a Si vacancy with 3 added H atoms near the Si4O5N2/Si(001) interface (1.0 Å deep in Si, measured from interface 1) was studied in HISS (remark: one site in one model; one charge is only metastable; the same calculation in HSE06 missed its lab check), where its energy of the +2/+1 charge transition level above the valence-band maximum of silicon equals -0.90 eV.

the H interstitial near the interfaces of a Hf0.5Zr0.5O2/SiO2/Si(001) gate stack (interface 2 (first one between SiO2 and Hf0.5Zr0.5O2), 0.7 Å into a-SiO2, bonded to 1 O (charge +1) or 1 Si (charge -1)) was studied in HISS (remark: one site in one model; includes a wider rearrangement of the stack; its depth differs with its charge; the same calculation in HSE06 missed its lab check), where its energy of the +1/-1 charge transition level above the valence-band maximum of silicon equals 0.58 eV.

P occupying a lattice site of Si with additional H near the interface between a film of HfO2 and its Si(001) substrate (0.4 Å into the silicon from its upper (001) interface with HfO2 (interface 1)) was studied in DFT (r2SCAN) (remark: one site in one model; includes a wider rearrangement of the stack; the same calculation in HSE06 missed its lab check), where its energy of the 0/-2 charge transition level above the valence-band maximum of silicon equals 0.35 eV.

Within TASK, Si_3≡Si• plus O near the Si(001) interface with nitrided SiO2 (1.4 Å deep in Si, measured from interface 1) (remark: one site in one model; a lower structure may be missing; the passivant also bonds to other atoms; the defect moves or rebonds away from this site; the same calculation in HSE06 missed its lab check) is found to have an energy of the 0/-1 charge transition level above the valence-band maximum of silicon of 0.04 eV.

Within DFT (r2SCAN), a Si vacancy near the interface of HfO2/SiO2 on (110)-oriented Si (in Si, 2.8 Å from interface 1 (upper Si(110) face in contact with SiO2), site coordinated by 4 Si) (remark: one site in one model; one charge is only metastable; includes a wider rearrangement of the stack; not converged with the cell's size; the same calculation in HSE06 missed its lab check) is found to have an energy of the +2/+1 charge transition level above the valence-band maximum of silicon of -0.12 eV and an energy of the +2/0 charge transition level above the valence-band maximum of silicon of -0.31 eV.

an Se-substituted N dangling bond (two Si neighbours) near the Si2N2O/Si(001) interface (0.4 Å from interface 1 on the amorphous Si2N2O side) was studied in DFT (r2SCAN) (remark: one site in one model; one charge is only metastable; a nearby site is lower; a lower state of another sort isn't counted; the same calculation in HSE06 missed its lab check), where its energy of the +2/+1 charge transition level above the valence-band maximum of silicon equals -0.35 eV and its energy of the +2/0 charge transition level above the valence-band maximum of silicon equals -0.36 eV.